At the r²SCAN level, Cs4NaSnWO3F9 (space group Pm, #6) shows a ΔE_f of -2.9 eV/atom.

At the r²SCAN level, In3AlO6 (space group Ia-3, #206) shows a ΔE_f of -2.1 eV/atom.

According to r²SCAN, KAlAs2S5 (space group P1) has a ΔE_f of -0.7 eV/atom.

At the GGA-PBEsol level, LaGa5Pb (space group P4/nmm) shows a ΔE_f of -0.3 eV/atom.

At the r²SCAN level, Fr2Mo2O7 (space group P-1) shows a ΔE_f of -2.2 eV/atom.

According to r²SCAN, hcp Cd (space group P63/mmc) (no spin) has a ΔE_f of 0.0 eV/atom. As measured, Cd (α) has a formation enthalpy of -0.14 kcal/mol.

According to r2SCAN+D4, ScO(IO3) (space group Pnma) has a ΔE_f of -1.8 eV/atom.

According to r2SCAN+rVV10, NiTiF8 (space group P-421m, #113) has a ΔE_f of -2.6 eV/atom.

According to r²SCAN, RbNa2 (space group Fd-3m, #227) has a ΔE_f of 0.0 eV/atom.

According to r2SCAN+rVV10, Cs3NaPt2Te6 (space group C2/m, #12) has a ΔE_f of -0.7 eV/atom.

According to r2SCAN+rVV10, LaCdPSe (space group P3m1, #156) has a ΔE_f of -1.3 eV/atom.

At the r²SCAN level, Pd6Pt19Cu7 (space group R32, #155) shows a ΔE_f of -0.1 eV/atom.

At the HSE level, Cu4Si4As4SeS3 (space group R3m, #160) shows a ΔE_f of -0.3 eV/atom.

At the r²SCAN level, ZrTa2SnC2 (space group P-6m2) shows a ΔE_f of -0.7 eV/atom.

According to r2SCAN+rVV10, La2SbN (space group C2/c, #15) has a ΔE_f of -1.5 eV/atom.

According to r²SCAN, Mg2Pt2SnO6(OH)4 (space group R-3, #148) has a ΔE_f of -1.4 eV/atom.

At the HSE level, In15SbO24 (space group R3) shows a ΔE_f of -1.6 eV/atom.

At the r²SCAN level, Na2Pd3Pt3GeSi3 (space group Pm, #6) shows a ΔE_f of -0.7 eV/atom.

According to r²SCAN, Co3GeSi2 (space group P21, #4) has a ΔE_f of -0.3 eV/atom.

According to r2SCAN+rVV10, BiZn3O3F5 (space group P21/m, #11) has a ΔE_f of -2.0 eV/atom.

At the r²SCAN level, AgTeO3 (space group R-3, #148) shows a ΔE_f of -0.7 eV/atom.

At the r²SCAN level, Ta2S (space group P4/nmm, #129) shows a ΔE_f of -0.7 eV/atom.

At the r²SCAN level, Ca3Lu4O9 (space group C2/m, #12) shows a ΔE_f of -3.6 eV/atom.

According to r²SCAN, Ti3ReAl2 (space group P-3m1, #164) has a ΔE_f of -0.5 eV/atom.

According to HSE, KLaNiWO6 (space group P21/m, #11) has a ΔE_f of -2.4 eV/atom.

According to r2SCAN+rVV10, NaTi5O4 (space group P-3m1, #164) has a ΔE_f of -2.3 eV/atom.

According to r²SCAN, Lu7CmMo12O48 (space group P1, #1) has a ΔE_f of -2.7 eV/atom.

According to r²SCAN, GaAlW3O12 (space group P213, #198) has a ΔE_f of -2.4 eV/atom.

At the r²SCAN level, Sr4Ru3O10 (space group Cmce, #64) shows a ΔE_f of -2.2 eV/atom.

At the GGA-PBEsol level, SnGe2Si (space group I-42d, #122) shows a ΔE_f of 0.0 eV/atom.

At the r2SCAN+rVV10 level, CuAlSeS (space group I212121, #24) shows a ΔE_f of -0.8 eV/atom.

According to r²SCAN, TlSn2F5 (space group P3, #143) has a ΔE_f of -2.3 eV/atom.